First-principles data

Compound; Symmetry; Case; Theory; Remark; Result
NiGe; P4/nmm; -3% biaxial strain in the (110) plane; r²SCAN; -; strain normal to the (110) plane 1.937 %
Al2In; C2/m, no. 12; -; PBEsol; -; "longitudinal speed of sound in a polycrystal 3.969 km/s; transverse speed of sound in a polycrystal 1.603 km/s; elastic Debye temperature 200.3 K"
LaHf2NbO8; I-4; -; HSE06; -; calculated smallest direct gap 5.153 eV
K2PBr5; I4mm; on the lattice of K2PCl5; DD-RSH-CAM; -; calculated smallest direct gap 4.233 eV
HfNi2Cu; P4/mmm, no. 123; -; r²SCAN; -; "density 11.22 g/cm³; mean distance to the nearest neighbour 2.527 Å; lattice constant a 3.164 Å; lattice constant c 5.314 Å; mean distance from the Hf site to its 10 nearest neighbours 2.656 Å"
GaBAs2; P-4m2, no. 115; at 9 GPa; PET-OMAD-S+D3(BJ) (machine-learned potential); -; volume 16.0 Å³ per atom
BaSr2O3; Immm, no. 71; -; r²SCAN; -; mean electron mass 0.62 electron masses
TeO2; Fdd2, no. 43; +3% shear strain between [100] and [010]; PET-OMat-S+D3(BJ) (machine-learned potential); doubtful: it relaxed to a cell whose proportions differ from the given one's by over 8%; "energy relative to the unstrained cell 4.599 meV/atom; shear stress 3.180 GPa"
NaIn2GaI4; P2/m, no. 10; +0.75% uniaxial strain along [001]; WC; -; calculated band gap 1.26 eV
Be2CdHgS4; I-4; -; r²SCAN; -; mean electron mass 0.27 electron masses
HfCoNiSi2; I-4m2, no. 119; -; vdW-DF-C09; -; "density of states within about 0.2 eV of the Fermi level 0.754 states/eV per atom; largest spin moment on one atom 0.000 μB"
CaLi2SiSTe3; Cm, no. 8; -; r²SCAN; -; mean electron mass 0.40 electron masses
Y4AsBiSb2; Cmmm, no. 65; -2.4% biaxial strain in the (001) plane; MACE-MPA-0 (machine-learned potential); without LO-TO splitting; top optical phonon 200 cm⁻¹
InGaNAs; Pmc21, no. 26; -; HSE06; -; calculated band gap 0.40 eV
MgPd2Zn; P4/mmm, no. 123; -; r²SCAN+rVV10; -; calculated band gap 0.00 eV
W6Ge2P; P-62m, no. 189; -; PET-OMat-S (machine-learned potential); -; lowest optical phonon at the zone centre (negative if imaginary) 40.57 cm⁻¹